Computed values

| formula | space group | case | theory | remark | result | lab value |
|---|---|---|---|---|---|---|
| silver indium telluride (AgInTe2) | I-42d, tetragonal | Fe dopant on an Ag site (Fe_Ag), 1 in 8 | HSE06 | doubtful | calculated widest gap near the Fermi level 0.473 eV | undoped AgInTe2 (chalcopyrite, I-42d): band gap = 0.96 eV |
| Ti-Ni-Ag-Al compound Ti3Ni2AgAl15 | Cm, monoclinic | - | HSEsol | - | density of states within about 0.4 eV of the Fermi level 0.359 states/eV per atom; energy of mixing from TiNiAl5 and TiAgAl5 in the R3m structure 10.96 meV/atom | - |
| C8 Mo1 Si7 | I-4m2, tetragonal | Ga dopant on a Si site (Ga_Si) (site 2 of 2), 1 in 14 | HSE06 | - | substitution energy 1.30 eV | - |
| (111)-oriented L12 MnPd3 surface | - | 6.7 Å film | PBEsol | - | work function 5.02 eV | - |
| Sc3BiS6 | P21/m | (010) surface, 3.8 Å film | r²SCAN+rVV10 | - | surface energy 0.53 J/m2 | - |
| As1 Mg8 O2 S5 | Cm, monoclinic | far pair | PBEsol+D3 | doubtful: it includes the strain energy of another functional's geometry | interaction energy of the pair (negative for attraction) 0.092 eV | - |
| titanium gallium nitride (Ti6Ga2N) | P4/mmm, tetragonal | neutral N vacancy defect (Vac_N), 36-atom cell | r²SCAN-L | - | density of states within about 0.4 eV of the Fermi level 1.093 states/eV per atom | - |
| S4 Sn3 Te2 | - | freestanding sheet | LDA | - | energy of formation -0.28 eV/atom | - |
| indium(III) telluride (In2Te3) | P1, triclinic | freestanding sheet, 3 layers | rVV10 | doubtful | electron affinity 5.32 eV | - |
| Pd-Pt-Sn compound PdPtSn | P31m, trigonal | neutral C interstitial defect (C_i), 27-atom cell, from the pure elements | HSE06 | doubtful: it includes the strain energy of another functional's geometry | defect formation energy 3.80 eV | - |
| MgInAlSe4 | I-4 | Si substituting for Al, 1 in 8 | LDA | doubtful: it includes the strain energy of another functional's geometry | substitution energy 2.39 eV | - |
| CaYAuAg | F-43m | - | PET-OMat-S (machine-learned potential) | - | longitudinal speed of sound in a polycrystal 3.411 km/s; transverse speed of sound in a polycrystal 1.730 km/s; elastic Debye temperature 200.6 K | - |
| Ti-Nb-W-Ru compound TiNbWRu | Pmmm, orthorhombic | neutral Ru vacancy defect (Vac_Ru), 32-atom cell | HSE06 | - | density of states within about 0.4 eV of the Fermi level 0.607 states/eV per atom | - |
| NbRuCu | I4mm | (110) surface, 11.4 Å film | HISS | - | calculated band gap 0.00 eV | - |
| Hf-Au-In compound HfAuIn | P-6m2, hexagonal | (11-20) surface plane, 7.0 Å film | r2SCAN | - | surface energy 1.35 J/m2 | - |
| Zr-Ti-Mo-Pd compound ZrTiMoPd | F-43m, cubic | (110) surface plane, 9.1 Å film | mBEEF | - | work function 4.27 eV | - |